complex of one oxygen vacancy and 2 additional hydrogen atoms near the boundary between an amorphous Al2O3 film and bixbyite-phase In2O3(001), 0.1 Å into the amorphous Al2O3 from interface 1 by HSE (remark: one site in one model; a metastable level; the passivant doesn't stay bonded at the defect; includes a wider rearrangement of the stack; its depth differs with its charge; this method missed its lab check) -> ε(+3/+2) above EV of bixbyite In2O3 2.43 eV